Calculated properties

1. BN on Mo0.75W0.25Se2: r2SCAN+rVV10 with HSE06 band edges (remark: this method failed a lab check: barrier for holes) valence band offset Ev(Mo₀.₇₅W₀.₂₅Se₂) − Ev(BN) 1.19 eV
2. hexagonal LaGa₂ (0001)/SiO₂ (100) [P4₃2₁2] stack: r2SCAN+rVV10 minimum interfacial distance 2.31 Å, interfacial dipole shift -1.32 eV
3. tetragonal TaO₂ (110)/wurtzite-derived Mg₂PN₃ (100) stack: r2SCAN+rVV10 minimum interfacial distance 1.94 Å, interfacial dipole shift 0.924 eV
4. double perovskite Ca₃TeO₆: r2SCAN E_f -2.62 eV per atom
5. perovskite LaLuO₃ (100)/monoclinic Al₂O₃ (100) stack: r2SCAN+rVV10 work of separation 1.38 J/m2, minimum interfacial distance 1.85 Å, interfacial dipole shift -1.07 eV
6. LaYO₃/LaLuO₃ heterojunction, (001) orientation, at the in-plane lattice constant of LaLuO₃: a dielectric-dependent hybrid+SOC valence band offset Ev(LaYO₃) − Ev(LaLuO₃) -0.418 eV, computed band gap of LaYO₃ 6.91 eV, computed band gap of LaLuO₃ 6.56 eV
7. hexagonal MoTe₂ (0001)/SiC (111)B [F-43m] heterojunction: r2SCAN+rVV10 with HSE06 band edges valence band offset Ev(MoTe₂) − Ev(SiC) 0.0723 eV, conduction band offset Ec(MoTe₂) − Ec(SiC) -0.943 eV
8. orthorhombic Mo₂C (101)/trigonal Te (10-10) interface: r2SCAN+rVV10 with HSE06 band edges (remark: this method failed a lab check: a barrier's change between two metals on one substrate) n-type Schottky barrier height 0.291 eV, p-type Schottky barrier height 0.121 eV
9. In₀.₆₂₅Ga₀.₃₇₅As/In₀.₄₃₇₅Ga₀.₅₆₂₅As heterojunction, (001) orientation, at the in-plane lattice constant of In₀.₃₇₅Al₀.₆₂₅As: HSE06+SOC conduction band offset Ec(In₀.₄₃₇₅Ga₀.₅₆₂₅As) − Ec(In₀.₆₂₅Ga₀.₃₇₅As) 0.0937 eV, valence band offset Ev(In₀.₆₂₅Ga₀.₃₇₅As) − Ev(In₀.₄₃₇₅Ga₀.₅₆₂₅As) 0.0682 eV, computed band gap of In₀.₆₂₅Ga₀.₃₇₅As 0.557 eV, computed band gap of In₀.₄₃₇₅Ga₀.₅₆₂₅As 0.719 eV
10. brownmillerite Ba₂In₂O₅ (100)/orthorhombic RuSb₂ (010) heterojunction: r2SCAN+rVV10 with HSE06 band edges valence band offset Ev(Ba₂In₂O₅) − Ev(RuSb₂) -1.74 eV, conduction band offset Ec(Ba₂In₂O₅) − Ec(RuSb₂) -0.0860 eV
11. β-Ga₂O₃/β-Al₀.₇₅In₀.₅Ga₀.₇₅O₃ heterojunction, (010) orientation, at the in-plane lattice constant of β-Al₀.₅Ga₁.₅O₃: a dielectric-dependent hybrid+SOC conduction band offset Ec(β-Al₀.₇₅In₀.₅Ga₀.₇₅O₃) − Ec(β-Ga₂O₃) -0.104 eV, computed band gap of β-Ga₂O₃ 5.16 eV, computed band gap of β-Al₀.₇₅In₀.₅Ga₀.₇₅O₃ 4.94 eV
12. cubic Laves phase PrPt₂ (111)/hexagonal WC (10-10) stack: r2SCAN+rVV10 work of separation 3.44 J/m2, minimum interfacial distance 2.05 Å, CPD -1.89 eV
13. rhombohedral YOF (0001)/fluorite CaF₂ (111) heterojunction: r2SCAN+rVV10 with HSE06 band edges valence band offset Ev(YOF) − Ev(CaF₂) 2.80 eV, conduction band offset Ec(YOF) − Ec(CaF₂) -0.0318 eV
14. CdI₂/PbFI bilayer: r2SCAN+rVV10 with HSE06 band edges (remark: this method failed a lab check: barrier for holes) valence band offset Ev(PbFI) − Ev(CdI₂) -0.300 eV
15. P63/mmc Li3P(0001) on F-43m InP(111)B: r2SCAN+rVV10 work of separation 1.40 J/m2, minimum interfacial distance 2.58 Å, interfacial dipole shift -1.74 eV
16. cubic ZnFe₂O₄ (100)/orthorhombic Ba₃P₄ (110) stack: r2SCAN+rVV10 work of separation 1.97 J/m2, minimum interfacial distance 2.41 Å